formula, symmetry, system, method, workfunction [eV]
orthorhombic intermetallic CaSmGa, "Pnma, No. 62", (210) surface plane, r²SCAN, 3.04